* α-quartz germanium dioxide, complex of a substitutional nitrogen impurity at the oxygen site and a substitutional nitrogen impurity at the oxygen site (N_{O}–N_{O}), most favourable atomic arrangement for each defect charge: HSE06 (remark: the supercell may bias an open shell's anisotropy; not checked against measurements) rate of change of the formation energy with equibiaxial tensile strain in (001), charge +1, Fermi level at the top of the valence band 130 meV/%, rate of change of the formation energy with uniaxial-stress tensile strain along [100], q = +1, Fermi energy at the valence band edge, lowest value over orientations -12 meV/%, max. dE_f/dε over orientations (uniaxial stress ∥ [100], tensile ε > 0, q = +1, EF = E_VBM) 117 meV/%
* monoclinic hafnium oxide in P21/c, monoclinic, complex of a substitutional indium impurity at the hafnium site and a substitutional nitrogen impurity at the oxygen site (In_{Hf}–N_{O}), most favourable atomic arrangement for each defect charge: r2SCAN (remark: the supercell may bias an open shell's anisotropy; not checked against measurements) rate of change of the formation energy with equibiaxial tensile strain in (001), charge +1, Fermi level at the top of the valence band -95 meV/%, slope of defect formation energy vs. tensile strain, uniaxial stress along [100], charge +1, Fermi level at the valence band edge -39 meV/%
* c-indium oxide, complex of a substitutional zinc impurity at the indium site and hydrogen at an interstitial site (Zn_{In}–H_{i}), most favourable atomic arrangement for each defect charge: HSE06 (remark: the supercell may bias an open shell's anisotropy; not checked against measurements) (dE_f/dε_∥)_min over orientations, (001) biaxial strain, tension positive, q = +1, EF = E_VBM -36 meV/%, biaxial strain coefficient of the defect formation energy ((001) plane, tensile positive), highest value over all orientations, charge state +1, Fermi energy at the valence-band edge 47 meV/%, rate of change of the formation energy with uniaxial-stress tensile strain along [110], q = +1, Fermi energy at the valence band edge, lowest value over orientations -19 meV/%, max. dE_f/dε over orientations (uniaxial stress ∥ [110], tensile ε > 0, q = +1, EF = E_VBM) 30 meV/%
* ZrSiO4 (zirconium silicate) in I41/amd, tetragonal, complex of a substitutional lanthanum impurity at the zirconium site and a substitutional yttrium impurity at the zirconium site (La_{Zr}–Y_{Zr}), most favourable atomic arrangement for each defect charge: HSEsol (remark: the supercell may bias an open shell's anisotropy; not checked against measurements) rate of change of the formation energy with equibiaxial tensile strain in (001), charge -1, Fermi level at the top of the valence band -433 meV/%, rate of change of the formation energy with uniaxial-stress tensile strain along [100], q = -1, Fermi energy at the valence band edge, lowest value over orientations -222 meV/%, max. dE_f/dε over orientations (uniaxial stress ∥ [100], tensile ε > 0, q = -1, EF = E_VBM) -188 meV/%
* α-alumina in R-3c, rhombohedral, complex of a substitutional carbon impurity at the aluminum site and a substitutional chlorine impurity at the oxygen site (C_{Al}–Cl_{O}), most favourable atomic arrangement for each defect charge: HSE06 (remark: the supercell may bias an open shell's anisotropy; not checked against measurements) rate of change of the formation energy with equibiaxial tensile strain in (001), charge +1, Fermi level at the top of the valence band -217 meV/%, rate of change of the formation energy with uniaxial-stress tensile strain along [100], q = +1, Fermi energy at the valence band edge, lowest value over orientations -122 meV/%, max. dE_f/dε over orientations (uniaxial stress ∥ [100], tensile ε > 0, q = +1, EF = E_VBM) -30 meV/%
* low quartz (silica), complex of a substitutional tin impurity at the silicon site and hydrogen at an interstitial site (Sn_{Si}–H_{i}), most favourable atomic arrangement for each defect charge: r2SCAN (remark: the supercell may bias an open shell's anisotropy; not checked against measurements) dE_f/dε for biaxial strain in the (001) plane, tension positive, q = 0 -137 meV/%, strain derivative of the defect formation energy for uniaxial stress along [100] (tensile strain positive), charge state 0, minimum over defect orientations -74 meV/%, strain derivative of the defect formation energy for uniaxial stress along [100] (tensile strain positive), charge state 0, maximum over defect orientations -24 meV/%
* MgO (magnesium oxide) in Fm-3m, cubic, complex of a substitutional aluminum impurity at the magnesium site and a substitutional nitrogen impurity at the oxygen site (Al_{Mg}–N_{O}), most favourable atomic arrangement for each defect charge: r2SCAN (remark: the pair may not be bound; the supercell may bias an open shell's anisotropy; not checked against measurements) (dE_f/dε_∥)_min over orientations, (001) biaxial strain, tension positive, q = +2, EF = E_VBM -52 meV/%, biaxial strain coefficient of the defect formation energy ((001) plane, tensile positive), highest value over all orientations, charge state +2, Fermi energy at the valence-band edge -30 meV/%, rate of change of the formation energy with uniaxial-stress tensile strain along [110], q = +2, Fermi energy at the valence band edge, lowest value over orientations -25 meV/%, max. dE_f/dε over orientations (uniaxial stress ∥ [110], tensile ε > 0, q = +2, EF = E_VBM) -14 meV/%
* HfZrO4 in Pc, Ta on Hf's site next to a vacancy of O, an ordered alloy, in its lowest form at each charge: HSE06 (remark: the supercell may bias an open shell's anisotropy; not checked against measurements) dE_f/dε for biaxial strain in the (001) plane, tension positive, q = 0 50 meV/%, dE_f/dε (uniaxial stress ∥ [100], tensile ε > 0, q = 0) 20 meV/%
* rhombohedral LaAlO3 in R-3c, Ca on La's site next to Ca on La's site, in its lowest form at each charge: DD-r2SCAN (remark: rough, as the host's stress is far from linear; the supercell may bias an open shell's anisotropy; not checked against measurements) rate of change of the formation energy with equibiaxial tensile strain in (001), charge -1, Fermi level at the top of the valence band 93 meV/%, rate of change of the formation energy with uniaxial-stress tensile strain along [100], q = -1, Fermi energy at the valence band edge, lowest value over orientations -27 meV/%, max. dE_f/dε over orientations (uniaxial stress ∥ [100], tensile ε > 0, q = -1, EF = E_VBM) 65 meV/%
* α-calcium fluoride, complex of a substitutional oxygen impurity at the fluorine site and a fluorine interstitial (O_{F}–F_{i}), most favourable atomic arrangement for each defect charge: HSE06 (remark: the supercell may bias an open shell's anisotropy; not checked against measurements) rate of change of the formation energy with equibiaxial tensile strain in (001), charge -1, Fermi level at the top of the valence band -86 meV/%, rate of change of the formation energy with uniaxial-stress tensile strain along [110], q = -1, Fermi energy at the valence band edge, lowest value over orientations -28 meV/%, max. dE_f/dε over orientations (uniaxial stress ∥ [110], tensile ε > 0, q = -1, EF = E_VBM) -16 meV/%